{"compound": "Tl₂Al₂SSe₃", "space_group": "#156", "system": "-3% biaxial strain in the (0001) plane, other dimensions held", "method": "HISS", "theoretical band gap [eV]": 0.25}
{"compound": "Al₂GaN₂P", "space_group": "#156", "system": "-2.25% uniaxial strain along [11-20], other dimensions held", "method": "HSE06 hybrid DFT", "theoretical band gap [eV]": 0.00}
{"compound": "MgKP", "space_group": "#129", "method": "GW (G0W0@HSE06)", "theoretical band gap [eV]": 3.00}
{"compound": "ZnAgCuGeS₄", "space_group": "#82", "method": "r2SCAN0", "theoretical band gap [eV]": 2.62}
{"compound": "HgCdS₂", "space_group": "#5", "method": "HSE06 hybrid DFT", "theoretical band gap [eV]": 1.63}
{"compound": "SnPb₃MgSe₅", "space_group": "#160", "system": "on the lattice of MgPb3SnS5", "method": "HSE06 hybrid DFT", "theoretical band gap [eV]": 0.00}
{"compound": "AlGa₂In₂Sb₅", "space_group": "#160", "method": "BEEF-vdW", "theoretical band gap [eV]": 0.00}
{"compound": "Al3GaP2Sb2", "space_group": "Pm", "method": "DD-RSH-CAM", "theoretical band gap [eV]": 1.45}